{"compound": "huntite-type YSc3(BO3)4(11-23) slab", "system": "O-terminated, with 3 O beneath, from the bulk band edges", "method": "r2SCAN", "VBM depth below vacuum [eV]": 7.1}
{"compound": "AgCuCdGeSe4", "space_group": "I-4", "system": "point defect V_{Cu}", "method": "HSE06", "E(0/-1) - E_VBM [eV]": 0.05, "E_CBM - E(0/-1) [eV]": 0.76}
{"compound": "SbF5(1 0 0) slab", "space_group": "C2/c", "system": "F-terminated, with F and SbF beneath, from the bulk band edges", "method": "r²SCAN+rVV10", "conduction band minimum below the vacuum level [eV]": 6.2}
{"compound": "Ag3Cu3P2S8(0 1 -1) slab", "space_group": "P1", "system": "Ag-terminated, with S beneath, from the bulk band edges", "method": "HSE06", "conduction band minimum below the vacuum level [eV]": 3.5}
{"compound": "Sc2TeO6", "space_group": "P42/mnm", "system": "point defect Nd_{Sc}, at the chemical potential limit most favorable to the defect", "method": "r²SCAN with HSE06 band edges", "E_form (E_F at midgap) [eV]": 1.50}
{"compound": "ordered zinc-blende In0.5Ga0.5As", "system": "Cr_{i} migration, charge state +1, unpaired electrons: 5", "method": "RPA+ on r²SCAN's orbitals", "ΔE_m for migration in the (0 0 1) plane [eV]": 0.40}
{"compound": "titanium aluminum nitride (Ti6Al2N)", "space_group": "P-3m1", "system": "(0001)-oriented surface, Ti3Al-terminated, with N beneath", "method": "r2SCAN", "vacuum work function [eV]": 4.3}
{"compound": "magnesium titanium oxide (Mg6TiO8)", "space_group": "Fm-3m", "system": "point defect Mg_{i}, at the chemical potential limit most favorable to the defect", "method": "r²SCAN with HSE06 band edges", "remark": "further charges may be stable", "E_form (E_F at midgap) [eV]": -3.05}
{"compound": "ordered Mg0.5Zn0.5Se(10-12) slab", "space_group": "P3m1", "system": "terminated by half a plane of Mg, with Se beneath", "method": "r²SCAN+rVV10", "average surface energy [J/m^2]": 0.72, "occupied surface-state level above the bulk VBM [eV]": 0.53, "mean tensile surface stress averaged over in-plane directions [N/m]": 0.4}
{"compound": "intermetallic YMgAl(0001) slab", "space_group": "P-62m", "system": "Mg3Al2-terminated, with Y3Al beneath", "method": "r2SCAN", "vacuum work function [eV]": 3.7}
{"compound": "zinc-blende GaAs", "space_group": "F-43m", "system": "Ga on As's site next to Te on As's site", "method": "r2SCAN", "E(+1/0) - E_VBM [eV]": 0.04, "E(0/-1) - E_VBM [eV]": 0.33}
{"compound": "bixbyite Y2O3", "system": "N_{O}-Ge_{Y} associate", "method": "HSE06", "remark": "some electrons of Ge_Y–N_O(-3) may be the host's own; some electrons of Ge_Y(-2) may be the host's own", "complex binding energy (Ge_{Y}[-2] + N_{O}[-1] → (Ge_{Y}–N_{O})[-3], isolated defects minus complex) [eV]": 0.12}
{"compound": "K3P6N11", "space_group": "P4132", "system": "point defect H_{i}", "method": "r²SCAN with HSE06 band edges", "E(+1/-1) - E_VBM [eV]": 3.01, "E_CBM - E(+1/-1) [eV]": 2.38}
{"compound": "(GaxLu1−x)2O3 (x = 0.979)", "space_group": "C2/m", "system": "statistically disordered mixed crystal", "method": "r2SCAN", "average volume per atom [A^3/atom]": 11}
{"compound": "YPS4", "space_group": "I41/acd", "system": "point defect F_{S}, on the 32g position, fractional coordinates 0.09, 0.11, 0.0", "method": "r²SCAN with HSE06 band edges", "PL FWHM (300 K, electron capture, initial charge 0) [eV]": 0.55}
{"compound": "CaFe2O4-type SrY2O4", "system": "point defect H_{i}", "method": "r²SCAN with HSE06 band edges", "E(+1/-1) - E_VBM [eV]": 3.50, "E_CBM - E(+1/-1) [eV]": 1.81}
{"compound": "melilite-type Ba2CuGe2O7(2 0 1) slab", "system": "O-terminated, with O, O, O, Ge, Ge and Ba2O beneath", "method": "r2SCAN", "sphere-integrated magnetisation of the outermost copper atoms [Bohr magnetons]": 0.60}
{"compound": "calcium lanthanum rhodium nitride (CaLaRh2N2)", "space_group": "P-4m2", "system": "(0 0 1)-oriented surface, terminated by half a plane of Ca, with RhN beneath", "method": "r2SCAN", "vacuum work function [eV]": 1.5}
{"compound": "rock-salt BaS", "space_group": "Fm-3m", "system": "interstitial Li", "method": "r²SCAN+rVV10 with HSE06 band edges", "E(+1/0) - E_VBM [eV]": 3.08, "E_CBM - E(+1/0) [eV]": 0.04}
{"compound": "SrGa2Si2O8", "space_group": "P21/c", "system": "point defect Mg_{Ga}, 4e Wyckoff site, (x, y, z) = (0.43, 0.07, 0.73)", "method": "r²SCAN with HSE06 band edges", "zero-phonon line (ZPL) for electron capture at q = 0 [eV]": 3.81, "relaxation energy for electron capture in charge state 0 [eV]": 1.37, "average vibrational quantum for electron capture by a centre of charge 0 [meV]": 74, "lower limit of the Huang-Rhys parameter for electron capture at q = 0": 18.4, "classical barrier for electron capture by multiphonon emission at a center of charge 0 [eV]": 1.08, "luminescence band maximum for radiative capture of an electron by the defect with charge 0 [eV]": 2.44}
{"compound": "yttrium iridium fluoride (YIrF6)", "space_group": "R-3", "system": "point defect O_{F}", "method": "HSE06", "E(+1/0) - E_VBM [eV]": 0.33, "E_CBM - E(+1/0) [eV]": 4.16, "E(0/-1) - E_VBM [eV]": 2.23, "E_CBM - E(0/-1) [eV]": 2.27}
{"compound": "CrH16C8O2Br2(0 1 1) slab", "space_group": "P-1", "system": "H-terminated, with 2 H, C, HC (out of H2C), HC, half a plane of H, C, H, O, H (out of H2C) and Br beneath, from the bulk band edges", "method": "HSE06", "VBM depth below vacuum [eV]": 3.5}
{"compound": "calcium phosphide (Ca5P8)", "space_group": "C2/m", "system": "(1 0 -1)-oriented surface, P-terminated, with P and Ca5P4 beneath", "method": "r2SCAN", "E_CBM − E_SS (lowest unoccupied surface state) [eV]": 0.34, "mean tensile surface stress (τ_11 + τ_22)/2 [N/m]": 0.6}
{"compound": "NaCaSiO3(OH)", "space_group": "P21", "system": "point defect V_{O}, Wyckoff position 2a (0.29, 0.69, 0.29)", "method": "r²SCAN with HSE06 band edges", "remark": "further charges may be stable", "E(+2/0) - E_VBM [eV]": 2.15, "E_CBM - E(+2/0) [eV]": 4.14}